DFT results

Calculations on C2N2Te2 (space group P2_12_12_1) (at 1 GPa) with HSE06+D3 yield a calculated band gap of 2.95 eV.

With r2SCAN, we obtain for Y2S3 (space group Ia-3) a density of 3.551 g/cm³, a mean distance to the nearest neighbour of 2.734 Å, a lattice constant a of 12.70 Å and a mean distance from the S site to its 4 nearest neighbours of 2.743 Å. Experimentally, Y2S3 (P21/m) has a density of 3.82 g/cm³.